We ran SevenNet-0 (machine-learned potential) on FNPbSnSr$_6$ (#216) and found that its formation energy per atom is -1.1 eV atom⁻¹.
When Cd2Mg2SeTe3 (P3m1) (+3% shear strain between [1-100] and [11-20]) is calculated with DFT (PBEsol) (remark: without LO-TO splitting), the highest-frequency Γ mode without LO–TO splitting is 269 1/cm.
We ran r2SCAN+D3(BJ)-ATM on CdZn2In2O6 (R3m) (-3% biaxial strain in the (11-20) plane) and found that its mean atomic volume is 13 Å³ per atom.
When AgCdLaSb$_2$ (#156) (sheared by +3% between the [11$\bar{2}$0] and [1$\bar{1}$00] axes) is calculated with SevenNet-0 (machine-learned potential), the energy relative to the unstrained structure is 1.255 meV per atom and the shear stress τ is 0.462 GPa.